Calculated properties

## RuO4 on the (0001) face of β-Si3N4 with surface densities of 6.0 nm⁻² F and 6.0 nm⁻² NH, adsorbed without dissociation, 0.67/nm²
HSE06-D3//r2SCAN+rVV10 results
remark: not checked against measurements; the gap nearly closes, so it's sensitive to the cell and method
adsorption energy (negative if bound): -0.47 eV

## H-terminated Si(100)-(2×1), one H per surface dimer atom, reaction butanal → C4H8O(H)* (in which the surface's Si-H bond parts, with what it took from the surface in brackets), slab cell with a surface area of 1.18 nm²
rev-vdW-DF2//r2SCAN+rVV10 results
remark: not checked against measurements
annealed-surface reaction energy, separated reactants to adsorbed products: -1.77 eV

## amorphous InGaZnO4 (cooled at 3 K/ps), O atom (of those within 4 Å) whose 1s level changes most at an O vacancy (charge 0)
r2SCAN with half a core hole results
remark: such values missed their lab check; a learned potential made the glass; some sites include a lasting rearrangement of the glass
mean O K-edge absorption onset over 16 sites (cross-section threshold 0.25 Mb, 1 eV broadening, calibrated to the measured ZnO peak): 531.79 eV
O K-edge XANES onset energy (minimum across 16 sites, 0.25 Mb cross-section criterion, 1 eV broadening, energy scale aligned with the measured ZnO peak): 530.79 eV
O K-edge XAS leading-edge position at a cross section of 0.25 Mb, maximum over 16 absorbing sites, with 1 eV broadening and energies calibrated to the measured ZnO peak: 532.91 eV
1σ scatter of the O K-edge XAS onset over 16 sites: 0.66 eV
mean E_onset at the O K edge (3 sites bonded to 2 Ga + 2 Zn, threshold 0.25 Mb, broadening 1 eV, calibrated to expt. ZnO peak): 532.41 eV
mean O K-edge absorption onset over the 5 sites bonded to 1 In, 1 Ga and 1 Zn (cross-section threshold 0.25 Mb, 1 eV broadening, calibrated to the measured ZnO peak): 531.34 eV

## AlN(10-10) fully covered with Al–NH2 and N–H groups (one adsorbate per top-layer Al or N), band of the N-H stretch of weakly hydrogen-bonded NH bonded to three Al (one mode per cell) at the reacting site before the step N-H* + Hf(NEtMe)4 → N-Hf(NEtMe)3* + HNEtMe, A_cell = 0.9 nm²
PBEsol results
remark: not checked against measurements
per-cell infrared absorption intensity for light polarized normal to the surface: 23 km/mol

## anatase TiO2 (space group I41/amd), Al migration by the interstitial mechanism, path: the lowest for long-range travel, charge +3
HSE06 results
remark: not checked against measurements
migration energy: 1.12 eV
pressure derivative of the migration barrier, dE_m/dP: -0.7 Å³
slope of migration energy vs. tensile biaxial strain in the (001) plane: -34 meV/%
minimum strain derivative of the migration barrier over orientations, uniaxial stress along [100] (tensile strain positive): -61 meV/%
largest (most positive) strain coefficient of the migration energy among orientations, under uniaxial tension along [100]: 34 meV/%

## t-HfO2:Mg (P42/nmc) with 3.12% Mg on the cation sublattice and 1.56% charge-compensating V_O on the O sublattice, on a (111) polar-phase template at +1% epitaxial strain, in its own energetically favored orientation, one Hf31MgO63 quasirandom configuration
r2SCAN+rVV10 results
remark: not checked against measurements; the tetragonal cell is distorted, and is tetragonal only on average
orientationally averaged ε_∞: 4.66

## dissociation of adsorbed C2H6 into 2 adsorbed CH3 on the Si-terminated tetragonal MoSi2(112) surface
harmonic transition-state theory on RPBE//rev-vdW-DF2 results
base-10 logarithm of the per-site reverse rate constant in s⁻¹ at 300 °C and unit coverages: -14.3
log10 of the reactive uptake coefficient per gas-surface collision at T = 300 °C: -19.9

## the reaction Si2H6* + Cl* → SiH3SiH2* + HCl* on Si-terminated CoSi2(111)
harmonic transition-state theory on optB88-vdW//rev-vdW-DF2 results
remark: the same calculation in rev-vdW-DF2 missed its lab check on barriers; a bond is so stretched that an adsorbate may be little more than its pieces; DFT didn't follow the whole path
base-10 logarithm of the per-site reverse rate constant in s⁻¹ at 300 °C and unit coverages: 3.6